DFT results

AlTa₂W₈ (space group C2/m) | HISS | electronic density of states near the Fermi level (within about 0.4 eV) 0.388 states/eV per atom
Mn₂GeSe₄ (space group I-42m) | DFT (r2SCAN) (remark: doubtful: it relaxed to a cell whose proportions differ from the given one's by over 8%) | bulk modulus B0 31 GPa
cubic Cs₂AgBiBr₆, +3% biaxial strain in the (111) plane, other dimensions held | DFT (PBEsol) | total energy per atom referenced to zero strain 10.04 meV atom⁻¹ | ⟨σ∥⟩ (tension positive) 1.458 GPa
FePt₆Cu (space group P4/mmm) | DFT (LDA) | single-crystal elastic constant C13 234.6 GPa | single-crystal elastic constant C33 373.0 GPa | single-crystal elastic constant C44 130.7 GPa | maximum site-projected spin moment 3.053 μ_B | orbital magnetic moment of the most magnetic element 0.026 μ_B | polycrystalline Poisson's ratio ν (Hill average) 0.339
MnAu₂Ag₆ (space group P-1), -2% uniaxial strain along [100] | hybrid DFT (HSE06) | computed band gap 0.00 eV
CaAl₂S₄ (space group I422) | G0W0+BSE | refractive index at λ = 589 nm from the Bethe–Salpeter equation 2.190
Hf₄Se₇Te (space group P3m1) | HSE06+D3(BJ) | E_form -1.46 eV per atom
RbZn₄P₃ (space group R-3m) | MACE-MPA-0 (machine-learned potential) | lowest ω_opt(Γ) (< 0 if imaginary) 44.35 cm^-1
SrPdIn3Ga (space group Cm), -0.5% uniaxial strain along [010] | PET-OMAD-S (machine-learned potential) | total energy per atom referenced to zero strain 0.092 meV atom⁻¹ | σ (uniaxial, tension positive) -0.248 GPa
Fe₆CSi₂ (space group P-62m), no spin | DFT (PBEsol) | electronic density of states near the Fermi level (within about 0.2 eV) 1.501 states/eV per atom | ΔE relative to the FM-initialized calculation 91.89 meV per Fe atom
CrAs₂ (space group Pa-3) | PBEsol+SOC (remark: doubtful: it includes the strain energy of another functional's geometry) | total energy with respect to the C2/m structure 315.2 meV atom⁻¹
Na₂CdSiSe₄ (space group I-42m) | DFT (PBEsol) | single-crystal elastic constant C44 -1.98 GPa
VTa₂SiC₄ (space group R3m) | DFT (r2SCAN) | electronic density of states near the Fermi level (within about 0.2 eV) 0.372 states/eV per atom
Ge₂Ga₂Te₅ (space group P-3m1), +0.5% biaxial strain in the (0001) plane | rev-vdW-DF2 | electronic density of states near the Fermi level (within about 0.2 eV) 0.371 states/eV per atom | ⟨σ∥⟩ (tension positive) 0.376 GPa
Y₃Au₂Cd₃ (space group P-62m) | hybrid DFT (HSE06) (remark: doubtful: it includes the strain energy of another functional's geometry) | E_form -0.63 eV per atom
CuAgAl₂Te₄ (space group Ama2) | DFT (LDA) (remark: doubtful: it includes the strain energy of another functional's geometry) | energy relative to the I-4 ordering 57.65 meV atom⁻¹
Ga₅N₂P₂As (space group Imm2), +1% uniaxial strain along [010] | MACE-MPA-0 (machine-learned potential) | total energy per atom referenced to zero strain 0.571 meV atom⁻¹ | σ (uniaxial, tension positive) 1.061 GPa
ZrWS₃Se (space group Pm), +4.5% uniaxial strain along [001] | TPSS | computed band gap 0.00 eV
Hf₄ZrS₁₀ (space group P-3m1) | rev-vdW-DF2 | computed band gap 0.80 eV
Sn₄C₃O (space group Cmmm) | DFT (r2SCAN) | E_form 0.69 eV per atom
RbLa₂TlSe₄ (space group P-6m2) | hybrid DFT (HSE06) | density 5.504 g/cm3 | nearest-neighbor distance averaged over all atoms 3.129 Å | unit-cell parameter a 4.423 Å | c lattice constant 15.73 Å | ⟨dNN⟩ (La site, 6-fold coordination) 3.024 Å
Ca₃Al₃Ge₂NbO₁₄ (space group P321) | MACE-MPA-0 (machine-learned potential) | arithmetic mean of the Voigt and Reuss shear moduli 38.57 GPa | E_Hill 102.3 GPa | single-crystal elastic constant C11 134.1 GPa | single-crystal elastic constant C12 71.62 GPa | single-crystal elastic constant C13 69.75 GPa | single-crystal elastic constant C33 209.7 GPa
PbTe (space group P6₃/mmc), +1% uniaxial strain along [0001] | GFN1-xTB (tight binding) | total energy per atom referenced to zero strain 0.534 meV atom⁻¹ | σ (uniaxial, tension positive) 0.584 GPa
TiMoCN (space group R3m) | PET-MAD-S 1.6 (machine-learned potential) (remark: without LO-TO splitting) | highest-frequency Γ mode without LO–TO splitting 653 cm^-1